Calculated properties

Compound & Symmetry & measured & Method & Result \\
\hline
MgZn$_6$O$_7$ & C2/m & - & rigid-ion Morse (force field) & shear modulus (Hill average) 111.8 GPa; Young's modulus (Hill average) 279.6 GPa; Poisson's ratio (Hill average) 0.251; longitudinal speed of sound in a polycrystal 6.993 km/s; transverse speed of sound in a polycrystal 4.032 km/s; elastic Debye temperature 638.0 K \\
cubic perovskite PbSnO3 & Pm-3m & - & DFT-PBE & shear modulus (Hill average) 80.33 GPa; Young's modulus (Hill average) 203.4 GPa; elastic constant C11 260.6 GPa; elastic constant C12 87.12 GPa; elastic constant C44 76.30 GPa \\
zinc-blende TiC & F-43m & TiC (Fm-3m): shear modulus = 186 GPa (single crystal, 298 K), Young's modulus = 448 GPa (bulk value), Poisson's ratio = 0.19 (ceramic, 298 K, hot-pressed, pulse echo overlap) & PET-OMAD-S (machine-learned potential) & shear modulus (Hill average) 50.22 GPa; Young's modulus (Hill average) 136.7 GPa; elastic constant C11 208.4 GPa; elastic constant C12 140.9 GPa; elastic constant C44 65.57 GPa; Poisson's ratio (Hill average) 0.361 \\
Sn$_2$GeS$_3$ & P$\bar{3}$m1 & - & MACE-MPA-0 (machine-learned potential) & shear modulus (Hill average) 24.05 GPa; Young's modulus (Hill average) 63.95 GPa; elastic constant C11 90.66 GPa; elastic constant C12 39.19 GPa; elastic constant C13 54.40 GPa; elastic constant C33 87.68 GPa \\